{"formula": "wurtzite cadmium sulfide", "xc": "rev-vdW-DF2", "calculated widest gap near the Fermi level [eV]": 1.020, "calculated gap between filled and empty levels [eV]": 1.020, "experiment": "band gap = 2.53 eV (298 K)"}
{"formula": "PbBa4SeI2", "sg": "P2/m, No. 10", "xc": "PBE0", "calculated widest gap near the Fermi level [eV]": 0.831, "calculated gap between filled and empty levels [eV]": 0.831}
{"formula": "ilmenite-type zinc metatitanate", "sg": "R-3, No. 148", "case": "point defect Rh_Ti, 1 out of 8", "xc": "DD-r2SCANH", "remark": "doubtful", "calculated widest gap near the Fermi level [eV]": 1.989, "experiment": "undoped ZnTiO3 (R-3): band gap = 3.06 eV"}
{"formula": "chalcopyrite copper gallium sulfide", "xc": "DFT (r2SCAN)", "calculated widest gap near the Fermi level [eV]": 1.256, "calculated gap between filled and empty levels [eV]": 1.256, "experiment": "band gap = 2.5 eV (chalcopyrite, 298 K)"}